{"formula": "chlorinated monoclinic HfO₂(1̄11) with 2.3 terminal and 6.9 bridging Cl per nm²", "case": "one impact of a neutral 15 eV Ar atom, incident along the normal, aimed at a point 0.1 Å from the middle of the widest gap between the top atoms, trajectory axis 0.14 Å from O sitting 0.6 Å below the top and 1.89 Å from Hf sitting 0.1 Å below the top, slab temperature 0 K, at maximum force on the projectile", "xc": "RPBE on r²SCAN geometries", "remark": "not checked against measurements; one trajectory, not a mean", "potential energy (relative to the slab at rest and the projectile far away) [eV]": 9.62}